Simulation summary

optPBE-vdW predicts that a neutral native Au interstitial (Au_i) in La2AuGe in P4/mmm, tetragonal (32-atom host supercell) has a density of electronic states g(E) within roughly 0.4 eV on either side of the Fermi level of 0.813 states/eV per atom.
DFT-PBEsol gives Cd substituting for Ag in Au2AgSn in P4/mmm (1 in 8) a density of electronic states g(E) within roughly 0.4 eV on either side of the Fermi level of 0.285 states/eV per atom.
DFT-PBEsol gives Ge substituting for Al (next to 6 Al, 1 Co, 1 Cu and 4 W) in W4CoCuAl10 in Pmmm (10% Ge) a density of electronic states g(E) within roughly 0.4 eV on either side of the Fermi level of 0.423 states/eV per atom, an electron spin polarization in an energy window around E_F of -35.70 %, a net μ_spin per cell of 1.26 μ_B and a largest on-site spin moment of 1.134 μ_B.
DFT-PBEsol predicts that Ni substituting for Co in Hf2Ir2Co2InAl in P-4m2 (1 in 8) has a density of electronic states g(E) within roughly 0.4 eV on either side of the Fermi level of 0.502 states/eV per atom, an electron spin polarization in an energy window around E_F of 17.12 %, a net μ_spin per cell of 6.016 μ_B and a largest on-site spin moment of 0.993 μ_B.
HSEsol predicts that MoCrC in P3m1, trigonal has a density of electronic states g(E) within roughly 0.4 eV on either side of the Fermi level of 0.490 states/eV per atom.
DFT-PBEsol gives Ag incorporated on the Mg sublattice (Ag_Mg) (site 2 of 2) in Mg4NiZn in Fmmm, orthorhombic (substituted fraction x = 1/16) a density of electronic states g(E) within roughly 0.4 eV on either side of the Fermi level of 0.416 states/eV per atom.
DFT-PBEsol gives Ga incorporated on the Sn sublattice (Ga_Sn) (site 1 of 2) in CaRu4Sn6 in I-42m, tetragonal (substituted fraction x = 1/18) a density of electronic states g(E) within roughly 0.4 eV on either side of the Fermi level of 0.762 states/eV per atom.
DFT (r2SCAN) gives PtAg3 in I4/mmm, tetragonal a density of electronic states g(E) within roughly 0.4 eV on either side of the Fermi level of 0.264 states/eV per atom.
DFT-PBEsol predicts that Ni incorporated on the Ir sublattice (Ni_Ir) in MnIrPt2 in P4/mmm, tetragonal (substituted fraction x = 1/8) has a density of electronic states g(E) within roughly 0.4 eV on either side of the Fermi level of 0.897 states/eV per atom, an electron spin polarization in an energy window around E_F of -1.61 %, a net μ_spin per cell of 0.267 μ_B and a largest on-site spin moment of 3.440 μ_B.
DFT-PBEsol gives Ti substituting for Hf in Hf4GeSi in P4/mcc (1 in 16) a density of electronic states g(E) within roughly 0.4 eV on either side of the Fermi level of 0.478 states/eV per atom.
hybrid DFT (HSE06) predicts that La2IrIn8 in P4/mmm, tetragonal has a density of electronic states g(E) within roughly 0.4 eV on either side of the Fermi level of 0.335 states/eV per atom.
vdW-DF-cx gives a neutral Ta vacancy defect (Vac_Ta) in Sr3Ta2TiO9 in P-3m1, trigonal (30-atom host supercell) a density of electronic states g(E) within roughly 0.4 eV on either side of the Fermi level of 0.420 states/eV per atom.
DFT-PBEsol gives a neutral V-on-Au antisite in Nb2VAu2 in I4/mmm (25-atom cell) a density of electronic states g(E) within roughly 0.4 eV on either side of the Fermi level of 0.861 states/eV per atom.
rMS-RPBEl gives Cr6RuPd in Pm-3, cubic a density of electronic states g(E) within roughly 0.4 eV on either side of the Fermi level of 1.253 states/eV per atom.
hybrid DFT (HSE06) gives Y5Rh2Sn in Fmmm, orthorhombic a density of electronic states g(E) within roughly 0.4 eV on either side of the Fermi level of 0.746 states/eV per atom.
HISS gives a neutral Pd-on-Co antisite in CaCoPdGe2 in I-4m2 (25-atom cell) a density of electronic states g(E) within roughly 0.4 eV on either side of the Fermi level of 0.315 states/eV per atom, an electron spin polarization in an energy window around E_F of 5.33 %, a net μ_spin per cell of 7.009 μ_B and a largest on-site spin moment of 1.880 μ_B.